Simulation summary

Calculations on HfWTi<sub>2</sub>Si<sub>4</sub> in Pmm2 (at 9 gigapascals) with r²SCAN yield a calculated band gap of 0.00 eV. Calculations on BeZn<sub>3</sub>S<sub>3</sub>Se in Cm with evGW0@r2SCAN yield a calculated band gap of 4.07 eV. With PBEsol, we obtain for Y<sub>4</sub>SnPTe<sub>2</sub> in Imma a calculated band gap of 0.00 eV. Calculations on C18H12N2O2 in C2 (at 4 GPa) with HISS yield a calculated band gap of 3.75 eV. Calculations on Co3Pd4Ni in Pmm2 (+0.5% uniaxial strain along [010]) with HSE06 yield a calculated band gap of 0.00 eV. Calculations on YScAu<sub>2</sub>Cd<sub>2</sub> in P4/mmm with AM05 yield a calculated band gap of 0.00 eV. Calculations on Cd<sub>4</sub>HgS<sub>4</sub>Te in Cm with r²SCAN yield a calculated band gap of 0.54 eV. Calculations on MoTiCSi in R3m (at 1.5 gigapascals) with LDA yield a calculated band gap of 0.00 eV. Calculations on Mn3Sn in Pm-3n with BEEF-vdW (remark: not the ground state) yield a calculated band gap of 0.00 eV. As measured, Mn3Sn (P63/mmc) has a band gap of 0 eV (a metal, no gap). Calculations on Sr<sub>2</sub>Ca<sub>2</sub>SiGe in Imma ((001) in-plane biaxial strain of +1.5%) with HSE06 yield a calculated band gap of 0.98 eV. With PBEsol, we obtain for MgHgSe<sub>2</sub> in Pm a calculated band gap of 0.56 eV. With r²SCAN, we obtain for SiGe in Pnnm (using the SiSn cell parameters) a calculated band gap of 0.00 eV. Experiment gives Si0.5Ge0.5 (alloy, amorphous) an optical gap of 1.43 eV (film, hydrogenated a-Si,Ge:H, about 50 at.% Ge, magnetron sputtered, Tauc plot). With PBEsol, we obtain for Hf<sub>3</sub>GeSn<sub>2</sub> in P3m1 a calculated band gap of 0.00 eV. With HSE06, we obtain for B<sub>4</sub>P<sub>2</sub>AsSb in P3m1 a calculated band gap of 0.80 eV. Calculations on Li<sub>3</sub>AcSb<sub>2</sub> in P-3m1 with HSE06 yield a calculated band gap of 0.65 eV. Calculations on C<sub>7</sub>H<sub>5</sub>N (phenyl cyanide) in Pc with HISS yield a calculated band gap of 4.98 eV. Calculations on PtRu<sub>8</sub> in I4/mmm (using the PtNi<sub>8</sub> cell parameters) with HSE06 yield a calculated band gap of 0.00 eV. Calculations on Ag<sub>3</sub>Rh<sub>3</sub>Cu<sub>6</sub>Al<sub>4</sub> in Cm with vdW-DF2 yield a calculated band gap of 0.00 eV. Calculations on C<sub>6</sub>H<sub>2</sub>F<sub>4</sub>O<sub>2</sub> in P2<sub>1</sub>/c (at 3 gigapascals) with HSE06+D3 yield a calculated band gap of 4.33 eV. With LDA, we obtain for Hg<sub>3</sub>GeO<sub>4</sub> in P1 ((100) in-plane biaxial strain of +0.75%) a calculated band gap of 1.80 eV. With MN12-SX, we obtain for SrPbGeSe<sub>4</sub> in Ama2 a calculated band gap of 2.01 eV. Calculations on AuRhO2 in R-3m (+1.8% shear strain between [1-100] and [0001]) with HSE06 yield a calculated band gap of 1.71 eV. With PBEsol, we obtain for YTi<sub>2</sub>S<sub>4</sub>I in P4/mmm (-3% biaxial (001) strain at constant perpendicular cell length) a calculated band gap of 0.00 eV. Calculations on Sc<sub>4</sub>SnC<sub>2</sub>Se in P-6m2 with PBEsol yield a calculated band gap of 0.00 eV. Calculations on RuCs₂Cl₅Br in I4mm, No. 107 (+0.75% uniaxial strain along [100]) with AM05 yield a calculated band gap of 0.00 eV. With HSE06, we obtain for MgSc2N in P63/mmc (+3% biaxial strain in the (0001) plane, other dimensions held) a calculated band gap of 0.00 eV. With LDA, we obtain for Co<sub>2</sub>B (dicobalt boride) in I4/mcm (nonmagnetic calculation) a calculated band gap of 0.00 eV. In the lab, Co2B (I4/mcm) shows a band gap of 0 eV (a metal, no gap). Calculations on O (oxygen) in C2/m with r2SCAN+D3(BJ) yield a calculated band gap of 1.23 eV. Calculations on Mn<sub>3</sub>Bi in Cmcm with PBEsol yield a calculated band gap of 0.00 eV. Calculations on Ti3SnO8 in P2 with HSE06 yield a calculated band gap of 3.97 eV. Calculations on Hf<sub>7</sub>P<sub>3</sub> in P6<sub>3</sub>mc with HSEsol yield a calculated band gap of 0.00 eV. Calculations on C<sub>6</sub>H<sub>2</sub>B<sub>2</sub>Cl<sub>2</sub>O<sub>4</sub> in P-1 (at 6 gigapascals) with DD-RSH-CAM yield a calculated band gap of 5.22 eV.